Calculated properties

r2SCAN+D3(BJ) run on Ba2O6SrZn3 (space group C2, no. 5) finished: volume = 16.0 Å³/atom